Within r2SCAN ΔSCF, Si incorporated on the Y sublattice adjacent to Al incorporated on the Y sublattice in cubic yttrium oxide (charge -1, on the Y site with 6 O at 2.28 Å and the Y site with 6 O at 2.25 to 2.33 Å, atom: O with 1 Al at 1.79 Å and 2 Y at 2.26 to 2.40 Å, 1.8 Å from the defect) (remark: such values missed their lab check) is found to have a binding-energy shift of the O 1s photoemission peak from its position in the defect-free material of -0.87 eV, an initial-state contribution to the O 1s core-level shift relative to the perfect crystal of -0.95 eV and a final-state term of the O 1s CLS (referenced to the defect-free bulk) of 0.08 eV.